Calculated properties

Crystal	Space group	System	Functional	Remark	Result
(2×1)-reconstructed Ge(100) surface with each dimer atom capped by a single H	-	band of the umbrella of CH3 bonded to N (2 modes per cell) at the reacting site after the step Ge-H* + SiMe3(NMe2) → Ge-NMe2* + SiHMe3, simulation cell of 1.3 nm²	r²SCAN+rVV10	not checked against measurements; the product may have lower forms	IR band intensity per simulation cell (electric field along the surface normal) 2.8 km/mol
a-InGaZnO (In:Ga:Zn = 3:2:1)	-	O atom (bonded to 2 In and 1 Ga; 3.31 Å from the defect) at an O vacancy holding one H (charge -1; as H on metal; the missing O was bonded to 2 In and 1 Ga; nearest metals Ga at 1.7 Å, In at 1.8 Å, In at 2.2 Å, Ga at 3.1 Å and Ga at 3.4 Å)	DFT-r2SCAN	such values missed their lab check; a learned potential made the glass; it may ionize in a larger cell; metals trap two of the electrons, and in HSE06 such forms are almost never as stable as charge +1	NQCC C_Q for ¹⁷O 5.58 MHz; ηQ 0.28
α-Ga2O3 (R-3c) containing 2.6×10²¹ cm⁻³ substitutional Si on Ga sites (6.25% site fraction)	-	periodically repeated neutral dopants, lattice constants fixed at the undoped r2SCAN values, no SOC	LAK on r²SCAN geometries	not checked against measurements	Fermi energy measured from the bottom of the conduction band in the dopant-free host with as many added electrons and a uniform neutralizing background 1.792 eV
Mg3CdTe4	P-43m	C on Mg's site, an ordered alloy	G₀W₀@r²SCAN + r²SCAN+rVV10 relaxation energies	spin-orbit coupling matters here, and is left out; a charge may not be stable; the host's gap may be too narrow; not converged with the cell's size; not checked against measurements	acceptor ionization energy (0/-1) 2.69 eV; ε(-1/-2) − Ev 2.69 eV
amorphous ternary oxide containing indium and gallium in a mole ratio of 3 to 1	-	O atom (bonded to 3 In; to 4 In without the defect; 2.70 Å from the defect) at an O vacancy holding one H (charge +1; as H on metal; the missing O was bonded to 3 In and 1 Ga; nearest metals In at 2.0 Å, In at 2.1 Å, Ga at 2.1 Å, In at 2.7 Å and Ga at 3.7 Å)	LAK on r²SCAN geometries	such values missed their lab check; a learned potential made the glass	NQCC C_Q for ¹⁷O 6.11 MHz
gas-phase dissociation Co(CO)(NO)(PMe3) → Co(NO)(PMe3) + CO	-	-	PBE0-D3(BJ)//ωB97X-D3(BJ)	not checked against measurements	D_0 1.67 eV
RuSi	Pm-3m	dissolved Os, rich limits set by the pure elements or spontaneous vacancies, ignoring other compounds	optB86b-vdW on r²SCAN geometries	the same calculation in r2SCAN missed its lab check; may not be converged with the cell's size; this route is in doubt	equilibrium activation energy for diffusion by the Si vacancy mechanism, relative to its most stable site (Ru-rich limit) 4.46 eV; Si-rich equilibrium activation enthalpy of diffusion via V_Si, with its most stable site as the zero of energy 6.26 eV
reaction Co(acac)3* → Co(CH3C(O)CHC(CH2)O)(acac)2* + H* on Co/Si-terminated CoSi(100) precovered with 10.2 H per nm²	-	1.56 nm² cell, acac: acetylacetonate	rev-vdW-DF2	this method missed its lab check on clean surfaces' barriers	activation energy from the adsorbed reactant 1.08 eV; ETS − E(gas-phase reactant) 0.38 eV
GaAs	-	Mn interstitial defect, defect charge +2, spin magnetic moment 5 μB	PBEsol (partly with r²SCAN force constants) + T-matrix	not checked against measurements; the defect's scattering is probably a little low; a charged defect's resonance can depend on the cell's size; leaves out scattering by the defect's spin or reorientation	f_res,min from the phonon scattering phase shifts, sharp or broad resonance 3.2 THz
clean wurtzite ZnO(10-10) slab	-	ordered monolayer of the carboxylic acid C7HF5O2 (R-COOH → RCOO* + H*, R = pentafluorophenyl, H* on a surface anion), surface density 2.39 molecules per nm², 2 in each cell	rev-vdW-DF2	this kind of calculation missed its lab check; such tilts were far too large	mean θ_tilt (tail axis to surface normal) 61 deg
HfSiO4	I41/amd	Mn on Hf's site, net spin 3 μB at charge 0 and 4 μB at charge -1	DD-r²SCAN	such barriers missed their lab check, and real ones can be far lower	Marcus barrier height for hole trapping at the defect with charge -1 0.02 eV
SiH4* dissociation to SiH3* + H* on the (111) face of Si-terminated CoSi2 carrying 3.4 acetylacetonate per nm²	-	1.49 nm² cell, acac: acetylacetonate	harmonic transition-state theory on optB88-vdW//rev-vdW-DF2	the same calculation in rev-vdW-DF2 missed its lab check on clean surfaces' barriers; the surface itself rearranges; the layer rearranges into a lower form than its reference; the layer has a lower arrangement that the search missed; counts from the reactant's rearranged layer; the top may be too high, as its layer is in a higher form than the reactant's	200 °C forward rate constant, log10(k/s⁻¹) -2.7; 300 °C forward rate constant, log10(k/s⁻¹) -0.5; 400 °C forward rate constant, log10(k/s⁻¹) 1.1
SeWS/SWSe bilayer of Janus WSSe in the AbA BcB configuration	-	under +2% biaxial strain, stacking listed bottom to top, anions in uppercase	DFT (LDA)	not checked against measurements	van der Waals gap (distance between facing atomic planes) 2.860 Å; dipole potential step (upper vacuum relative to lower vacuum) -103.0 mV; interlayer shear mode (SM) frequency for rigid layers 18.7 cm-1; rigid-layer compressional mode frequency 29.3 cm-1; VB1–VB2 splitting at K 112 meV; V_top − V_bottom (mean electrostatic potential at each layer's atoms) -102.6 mV
β-Ga2O3	C2/m	Au on Ga's site, octahedral Ga site, neutral, 1e20 defects/cm³, axes b < c < a	PBEsol (partly with r²SCAN force constants) + T-matrix and Boltzmann transport	the same calculation in r2SCAN missed its lab check	lattice thermal conductivity κ_lat in the [100] direction at 300 K 10.5 W/m-K; κph (∥ b, T = 300 K) 16.6 W/m-K; lattice thermal conductivity perpendicular to the ab plane at 300 K 13.4 W/m-K
SiO2(101) (α-cristobalite, 4.9 single silanols/nm²)	-	reaction O-Sc(C5H5)2* + H2O → O-Sc(C5H5)(OH)* + CpH (co-reactant's ligand exchange; following O-H* + ScCp3 → O-Sc(C5H5)2* + CpH; the grafted Sc is bonded to one O and one OH of the surface), simulation cell of area 1.63 nm²	r²SCAN+rVV10	this method missed its lab check on barriers; the path ends above the lowest product, and the step's own rise may be far lower	effective barrier with desorption included (largest climb from any state to a later one along the reaction path) 1.49 eV
Al(CH3)2I adsorbed on Al/Cu-terminated η2-CuAl(001) (axes b < c < a)	-	-	RPBE//rev-vdW-DF2	the same calculation in rev-vdW-DF2 missed its lab check	adsorbate binding energy (negative = attractive) -0.77 eV; formation energy w.r.t. Al(s) + CH4(g) + HI(g) + H2(g) -0.42 eV
NiSi2	Fm-3m	Ti migration by the interstitial mechanism	DFT-r2SCAN	-	QB(Ti, TS) from Bader charge analysis 1.23 e; magnetic moment of Ti at the transition state 0 μ_B; relaxation volume ΔV_rel at the transition state 22.9 Å^3; minimum Ti-Si distance at the transition state 2.36 Å; minimum Ti-Ni distance at the transition state 2.55 Å
Si	-	pair made of B on a lattice site and Se on a lattice site, charge 0, spin 1/2, about Cs symmetry, nucleus: Si with 4 Si at 2.36 to 2.37 Å, 5.87 Å from the atom with the most spin, mean of 2 alike	PBEsol on HSE06 geometries	probably depends on the cell's size	spin density integrated over the atom's Voronoi cell 0.006 electrons
Ga on Ru's site in amorphous Ru50Ti50	-	mean over sites	RPBE on r²SCAN geometries	not checked against measurements; a learned potential made the glass	site-substitution energy against elemental bulk Ga and Ru -0.36 eV
Ga3AlP4	P-43m	substitutional Sr impurity at the Ga site, ordered phase of the alloy	DD-RSH-CAM	this method missed its lab check	minimum stable charge q_min -1 e
RuCp2 adsorbed on fluorinated α-Al2O3(1-102), with 8.2 terminal F and 8.2 bridging F per nm²	-	non-dissociative adsorption, θ = 0.82 nm⁻²	r²SCAN+rVV10	the clean slab may have lower forms; the surface is metastable, as it has a lower form; a bond of the surface opens	shortest Ru_ads–Al_surf bond distance 2.47 Å; largest change in Ru–C bond distance upon adsorption 0.067 Å; largest change in carbon-carbon bond length on adsorption -0.018 Å
4H-SiC	-	pair made of a substitutional As impurity at the Si site and a substitutional Sc impurity at the Si site, 4H host, one h and one k site of the Si sublattice, +1 charge state, spin-1/2, near-Cs symmetry	PBEsol on HSE06 geometries	-	sum of As atomic spin populations 0.00 electrons; sum of C atomic spin populations 0.85 electrons; sum of Sc atomic spin populations 0.09 electrons; sum of Si atomic spin populations 0.07 electrons
amorphous ternary oxide containing indium and gallium in a mole ratio of 2 to 1	-	O atom (bonded to 3 In and 1 Ga; 2.79 Å from the defect) at an O vacancy holding one H (charge +1; as H on metal; the missing O was bonded to 2 In and 1 Ga; nearest metals Ga at 1.9 Å, In at 2.1 Å, In at 2.2 Å, In at 3.4 Å and In at 3.6 Å)	DFT-r2SCAN	such values missed their lab check; a learned potential made the glass	NQCC C_Q for ¹⁷O -2.82 MHz; ηQ 0.77
GaAlSb2	P-4m2	substitutional Cd impurity at the Ga site, ordered phase of the alloy	r²SCAN+rVV10 with HSE06 band edges + a hydrogenic model with r²SCAN's band mass	spin-orbit coupling matters here, and is left out; this method missed its lab check	acceptor ionization energy (0/-1) 0.02 eV; Ec − ε(0/-1) 1.07 eV
In2O3(111) (bixbyite, Ia-3, fluorinated surface, 3.4 F/nm²)	-	ligand transfer F* + HI → I* + HF, which hands I to a top In atom (originally bonded to 3 O and 3 F), cell area 1.78 nm²	transition-state theory on r²SCAN+rVV10	this method missed its lab check on barriers; the reagent may bind far more strongly at the surface's O	base-10 logarithm of the forward rate constant in s⁻¹ at 150 °C, with the adsorbed state as the initial state 5.8; base-10 logarithm of the forward rate constant in s⁻¹ at 250 °C, with the adsorbed state as the initial state 7.0; base-10 logarithm of the forward rate constant in s⁻¹ at 350 °C, with the adsorbed state as the initial state 7.8
CaMgSi2O6 with an amorphous structure	-	reaction Ca-O + HF → Ca-F + H-O of one molecule with one Ca-O bond, at one 2.29 Å bond picked for a low transition state, with the attacked Ca bonded to 7 O, and the leaving O to 1 Si, 1 Mg and 1 Ca at angles of 93° and 143° to the bond	r²SCAN+rVV10	a learned potential made the glass; the molecule falls apart with no barrier	calculated product-state energy gap of the cell at the Gamma point 4.68 eV
hydroxylated hexagonal La2O3(0001), with 10.0 OH per nm²	-	etch step *La + *OH + HF(g) → *La-F + H2O(g) (HF turning OH into H2O), in-plane cell area of 1.20 nm²	rev-vdW-DF2//r²SCAN+rVV10	not checked against measurements; a better way to the gas may need less; a higher saddle may lie on the way; the saddle covers only a later part of the step; the surface has many forms, and lower ones may exist; the surface is metastable, as it has a lower form	effective barrier (largest energy rise from an earlier to a later state along the pathway, including desorption) 0.95 eV
InF3 (01-12) surface	-	ligand transfer F* + Si(CH3)3(NMe2) → NMe2* + SiF(CH3)3, which hands NMe2 to a top In atom (originally bonded to 6 F), cell area 1.17 nm²	HSE06-D3(BJ)//r²SCAN+rVV10	r2SCAN+rVV10 missed its lab check on barriers; a lower path may exist; includes a rearrangement after desorption	overall activation energy with desorption included, taken as the largest climb from any state to a later one 0.85 eV
1T-HfS2	-	substitutional C impurity at the Hf site	DFT-HSE06	a further charge may be stable	maximum stable charge state, q_max 2 e; minimum stable charge q_min -2 e
Ni monomer at a close-packed step on Pt(100)	-	-	transition-state theory on RPBE with r²SCAN+rVV10's prefactor	the same calculation in r2SCAN+rVV10 missed its lab check on barriers	hopping rate per path for step descent at 25 °C 0.00053 s⁻¹; hopping rate per path for step descent at 100 °C 0.83 s⁻¹; hopping rate per path for step descent at 250 °C 3600 s⁻¹; hopping rate per path for step descent at 400 °C 380000 s⁻¹
crystalline InGaZnO4 (R3m) at a substitutional I doping level of 1.4×10²¹/cm³ (O-site fraction 2.78%)	-	Ga and Zn separated into different layers, periodic neutral dopants, 1Ga+3Zn neighbor site, undoped r2SCAN lattice parameters, w/o SOC	LAK on r²SCAN geometries	the same calculation in HSE06 missed its lab check	Drude effective mass in the c direction of the dopant-free host with the same number of electrons in rigid bands 0.518 m_0; optical mass tensor component normal to c for undoped host bands rigidly filled to the same electron density 0.444 m_0
MgO	-	pair made of a substitutional N impurity at the O site and a substitutional N impurity at the O site, charge +1, spin 1/2, about D2h symmetry, nucleus: O with 6 Mg at 1.95 to 2.14 Å, 3.16 Å from the atom with the most spin, mean of 4 alike	DFT-HSE06	this charge is never the stable one	¹⁷O principal hyperfine coupling constant (smallest in magnitude) 0.41 MHz; principal component of A(¹⁷O) with the second-largest magnitude 0.77 MHz; oxygen-17 hyperfine interaction tensor eigenvalue farthest from zero 0.86 MHz; core-polarization contribution to the ¹⁷O isotropic hyperfine coupling constant -0.07 MHz